At the hybrid DFT (HSE06) level, teepleite (Na$_{2}$H$_{4}$BO$_{4}$Cl) shows a heat of formation of -1.67 eV atom⁻¹.

According to DFT (PBEsol), Y2ScTe2 (P4/mbm) has a heat of formation of -1.06 eV atom⁻¹.